Compound; Space group; System; Functional; εzz (z normal to the (0001) plane) [%]
beta-GaS; -; -1% (0001) biaxial strain; PBE+D3(BJ); 0.531
ferroelectric LiTaO3; R3c; -1.2% (0001) biaxial strain; PBEsol; 0.749
WMoTe4; P-6m2; +3% biaxial strain in the (0001) plane; rev-vdW-DF2; -1.484
Cd5S3Se2; R3m; +1% biaxial strain in the (0001) plane; r2SCAN; -0.894
ordered GaSe0.5S0.5; P-6m2; -1.2% (0001) biaxial strain; r2SCAN+rVV10; 0.615
BaAlSiH; P3m1; -0.5% (0001) biaxial strain; PBE; 0.367
ilmenite NaSbO3; R-3; -1% biaxial strain in the (0001) plane; PBEsol; 0.616
RuCo3; R-3m; -3% (0001) biaxial strain; PBEsol; 1.678
Ge4Si3; R3m; -2.4% (0001) biaxial strain; PBEsol; 1.024
CdI2-type FeI2; -; +1% (0001) biaxial strain; rev-vdW-DF2; -0.616
ZrTa5C6; P-3m1; -1% (0001) biaxial strain; PBE; 0.701
La2CdMoO6; R-3; -2% (0001) biaxial strain; PBEsol; 2.285
La2FeAlO6; R-3; +1.5% (0001) biaxial strain; PBEsol; 0.128
PbSb2O6-type SrSb2O6; -; -3.6% (0001) biaxial strain; PBE; 3.453
Y2Sc3N5; R-3m; -3% (0001) biaxial strain; PBE; 1.366
hcp Al; P63/mmc; -1.6% (0001) biaxial strain; PBE; 0.992
In2S3; R-3c; +0.8% (0001) biaxial strain; PBE; -0.704
NiAl2; P-3m1; +1% biaxial strain in the (0001) plane; r2SCAN; -0.335
WMoSe4; P-6m2; +2.4% biaxial strain in the (0001) plane; PBE+D3(BJ); -0.913
PbZnI4; P3m1; -2.4% (0001) biaxial strain; PBE+D3(BJ); 1.644
ordered Ga0.5Al0.5N; P3m1; -2.4% (0001) biaxial strain; PBE; 1.132
VW2NbS8; P3m1; +2.25% biaxial strain in the (0001) plane; PBE+D3(BJ); -0.633
ordered GaSe0.25S0.75; P3m1; +0.8% (0001) biaxial strain; PBE+D3(BJ); -0.446
ordered PbSi0.5Ge1.5; P3m1; +3% (0001) biaxial strain; PBE; -2.031
SnSi2; P3m1; -3.6% (0001) biaxial strain; PBE; 2.338
TaW3S6Te2; P-6m2; -1.5% (0001) biaxial strain; PBE+D3(BJ); 0.409
Sc2GaN3; P-3m1; -0.5% (0001) biaxial strain; PBEsol; 0.246
ordered Cd0.5Hg0.5S; R3m; +1.2% (0001) biaxial strain; r2SCAN; -1.143
TiSn2S3Se3; P3m1; +1.6% (0001) biaxial strain; PBE+D3(BJ); -1.295
alpha-Ge3N4; -; +1% (0001) biaxial strain; LDA; -0.653
LaNdO3; P3m1; -0.8% (0001) biaxial strain; LDA; 1.011
GaAlO3; R3c; +2.4% (0001) biaxial strain; PBEsol; -1.456